Simulation summary

## Ga2PtBa [R-3m]
r2SCAN results
a-axis lattice constant: 4.331 Å
c: 17.83 Å
density: 8.114 g/cm^3
mean NN distance: 2.790 Å
shortest interatomic distance: 2.575 Å

## NaC2O2 [P21/c], nitrogen at the oxygen position (4-fold site), 12.5% N substitution
HSE06 results
a-axis lattice constant: 3.539 Å
cell length b: 7.020 Å
c: 10.41 Å
⟨d_NN⟩ at the dopant site: 1.240 Å
relative change in mean atomic volume: 2.699 %

## Co5W [P-62m]
PBEsol results
a-axis lattice constant: 4.354 Å
c: 3.987 Å
density: 12.14 g/cm^3
mean NN distance: 2.456 Å
shortest interatomic distance: 2.444 Å

## K2RbI3 [P-3m1]
HSE06 results
a-axis lattice constant: 5.120 Å
c: 12.56 Å
density: 3.171 g/cm^3
mean NN distance: 3.604 Å
shortest interatomic distance: 3.586 Å